Computed values

Ti₃Sc₄O₁₂ (No. 148) by DFT (PBE) -> a-axis lattice constant 5.219 angstrom, unit-cell parameter c 26.35 angstrom, density ρ 4.131 g/cc, mean nearest-neighbor separation 2.002 angstrom, mean separation ⟨d⟩ between titanium and its 6 closest neighbors 1.985 angstrom